Q: What does DFT (r2SCAN) give for Re replacing Hf (Re_{Hf}) in monoclinic HfO2 (#14) (spin-polarized, total moment 2 μB at charge state -1 and 3 μB at charge state -2) (remark: one charge is never the lowest (negative U); the spin is unsure)?
A: The ΔQ (-1/-2) is 13.23 amu^½ Å and the largest atomic displacement between the -1 and -2 charge states is 0.90 Å.

Task: estimate the DD-r2SCAN result for Mo replacing Si (Mo_{Si}) in 4H-SiC (k configuration on the Si sublattice, M(q = +2) = 0 μ_B, M(q = +1) = 1 μ_B).
Answer: ΔQ (+2/+1) 0.60 amu^½ Å and largest atomic displacement between the +2 and +1 charge states 0.05 Å